Computed values

At the r²SCAN level, an O atom (neighbours Ga at 1.91 Å (which has 4 O), In at 2.21 Å (6 O), In at 2.21 Å (5 O), In at 2.25 Å (5 O)) in amorphous In-Ga oxide (In:Ga = 3:1) (defect-free, quenched sample 8) (remark: not checked against measurements; a learned potential made the glass) shows an O 1s binding energy shift in the initial-state approximation, relative to the O mean in the pristine film of 0.64 eV.

According to HSE, the lanthanum-hafnium pair (La_Zr–Hf_Zr) in monoclinic zirconia (P2₁/c, no. 14) (charge 0, spin 1/2, about C1 symmetry, nucleus: Zr with 7 O at 2.03 to 2.33 Å, 3.9 Å from the atom with the most spin) (remark: a lower, rearranged state exists; the isotropic part lacks core polarization) has a ⁹¹Zr dipolar hyperfine term T (A∥ = a_iso + 2T) of -3.45 MHz.